Computed values

Ti$_{6}$BP$_{2}$ in P$\bar{6}$2m by r2SCAN → mean atoms-in-molecules (AIM) basin volume for Ti 11.2 Å³, mean atoms-in-molecules (AIM) basin volume for B 15.6 Å³, mean atoms-in-molecules (AIM) basin volume for P 21.3 Å³
hexagonal Bi2IrHf6 in P-62m, no. 189 by r2SCAN → 5d-projected electron count per Hf site in the occupied bands 3.1, band center ε_5d − E$_{F}$ of occupied Hf states -2.07 eV, 5d-projected electron count per Ir site in the occupied bands 7.8, band center ε_5d − E$_{F}$ of occupied Ir states -3.62 eV, 6s-projected electron count per Bi site in the occupied bands 1.5, band center ε_6s − E$_{F}$ of occupied Bi states -12.10 eV
Co$_{2}$SbTe$_{3}$ in Pm by r2SCAN → G 56.6 GPa, elastic modulus 140 GPa, Poisson's ratio 0.23, ρ 7.98 g/cm^3, K 86.8 GPa, universal anisotropy 0.24
calcium aluminum germanide (CaAlGe) in Pnma by r2SCAN → mean Bader effective charge Q$_{B}$ of Ca 1.33 e, mean Bader effective charge Q$_{B}$ of Al 0.89 e, mean Bader effective charge Q$_{B}$ of Ge -2.22 e
Ta$_{3}$Fe intermetallic in P4/mmm by r2SCAN → total magnetic moment per atom 0.00 μB per atom
BaIr4Se8 in C2/m by r²SCAN shifted to the HSE06 gap → refractive index (589 nm, 9° from c) 4.17, b-axis refractive index at 589 nm 4.45, principal refractive index at 589 nm (axis close to the bc-plane normal) 4.73
MnSbSe in P2$_{1}$/c by r2SCAN → μ_Mn 4.03 Bohr magnetons, μ_Sb -0.13 Bohr magnetons
BaNiIn$_{6}$ intermetallic in P4/mmm by r2SCAN → bare plasma frequency ω$_{pl}$ 4.81 eV, RMS Fermi velocity 8.54 ×10⁵ m/s, figure of merit ρ$_{0λ}$ 18.7 ×10⁻¹⁶ Ω m², lowest plasma frequency ω$_{p}$ 3.56 eV, ω$_{p}$,max 5.33 eV, electrical resistivity times electron mean free path (ρ·λ) for transport along the best axis 15.3 ×10⁻¹⁶ Ω m²
Ca$_{2}$ZnAl$_{7}$ intermetallic in P4mm by r2SCAN → Ca 3d projected DOS at the Fermi level (states/eV per Ca atom) 0.20, Zn 3d projected DOS at the Fermi level (states/eV per Zn atom) 0.007, Al 3p projected DOS at the Fermi level (states/eV per Al atom) 0.18
Rb$_{4}$AtBr$_{3}$ in Cmmm by r²SCAN+rVV10 → effective mass of holes in the c direction 0.77 m₀, hole eff. mass (a direction) 40 m₀
yttrium iron carbide (Y$_{2}$Fe$_{5}$C$_{4}$) in Fmmm by r2SCAN → electric field gradient V$_{zz}$ at Y -4.78 ×10²¹ V/m², η$_{Q}$(Y) 0.27, electric field gradient V$_{zz}$ at C 1.01 ×10²¹ V/m², η$_{Q}$(C) 0.81
C$_{13}$H$_{11}$NO$_{5}$S in P$\bar{1}$ by r²SCAN+rVV10 → average volume per atom 9.9 Å³ per atom
La$_{2}$IrSn$_{3}$ intermetallic in Cm by r2SCAN → unscreened intraband plasma energy 2.59 eV, lowest principal unscreened plasma frequency 2.35 eV, lowest plasmon energy 13.26 eV, solar energy absorption of an opaque layer 45 %, fraction of daylight transmitted by a 10-nm-thick film 24 %, width of the hyperbolic region 0.00 eV
LaCoAsO6 in C2 by r²SCAN+U → average volume per atom 12.0 Å³ per atom
cesium platinum telluride (CsPt$_{2}$Te$_{3}$) in R$\bar{3}$m by r²SCAN+rVV10 → G 15.1 GPa, elastic modulus 38.2 GPa, Poisson's ratio 0.27, ρ 7.72 g/cm^3, K 22.5 GPa, universal anisotropy 1.8
SrIrTeO$_{6}$ in P$\bar{3}$1c by HSE06 → computed minimum direct band gap 1.81 eV
magnesium aluminum germanide (Mg$_{16}$Al$_{12}$Ge) in R3m by r2SCAN → mean Bader effective charge Q$_{B}$ of Mg 1.38 e, mean Bader effective charge Q$_{B}$ of Al -1.73 e, mean Bader effective charge Q$_{B}$ of Ge -1.29 e
K$_{2}$PaCl$_{4}$F$_{2}$ in C2/m by HSE06 → largest magnitude of the magnetisation integrated over one Pa-centred atomic sphere 0.76 Bohr magnetons
La4IrAg3 in P4/mmm by r2SCAN → mean Bader effective charge Q$_{B}$ of La 1.34 e, mean Bader effective charge Q$_{B}$ of Ir -1.75 e, mean Bader effective charge Q$_{B}$ of Ag -1.20 e
Cs3HgMn2Cl9 in R-3m by r²SCAN+U+rVV10 → avg. spin mag. moment per Mn (own + induced) 5 Bohr magnetons
erbium iron silicide (Er$_{2}$FeSi$_{2}$) in C2/m by r2SCAN → bare plasma frequency ω$_{pl}$ 1.12 eV, RMS Fermi velocity 1.67 ×10⁵ m/s, figure of merit ρ$_{0λ}$ 71.4 ×10⁻¹⁶ Ω m², lowest plasma frequency ω$_{p}$ 1.02 eV, ω$_{p}$,max 1.19 eV, electrical resistivity times electron mean free path (ρ·λ) for transport along the best axis 61.4 ×10⁻¹⁶ Ω m²
indium tin bromide (InSnBr$_{3}$) in R$\bar{3}$ by r²SCAN + spin-orbit coupling → spin splitting ΔE$_{VB}$ 0.00 meV, spin-splitting coefficient α$_{VB}$ 0.00 eV Å, conduction-electron spin splitting 0.00 meV, spin-splitting parameter α of the conduction band 0.00 eV Å
Sc$_{4}$Sb$_{2}$AsTe in P2/m by r2SCAN → color coordinate L* 68, redness (a*) 1, yellowness (b*) -4, CIE 1976 a,b chroma 4
NbFeCo in Imma by r2SCAN → electric field gradient V$_{zz}$ at Co -4.00 ×10²¹ V/m², η$_{Q}$(Co) 0.94, Co NQCC (absolute value) 40.7 MHz, highest Co NQR frequency 7.89 MHz